- α-cristobalite SiO2(101) with 4.9 single silanols per nm², loss peak (mostly the antisymmetric deformation of CH3 bonded to Si) in the infrared difference spectrum (after less before, reacting groups only, field normal to the surface, 20 cm-1 line width) of the step O-SiMe3* + MgCp2 → O-Mg(C5H5)* + Si(C5H5)Me3 (earlier: SiMe3(NMe2) binds at O-H and loses NMe2 as HNMe2), 1.6 nm² cell: r²SCAN+rVV10 (remark: such values missed their lab check in r2SCAN+rVV10; the product may have lower forms) harmonic vibrational frequency 1464 cm⁻¹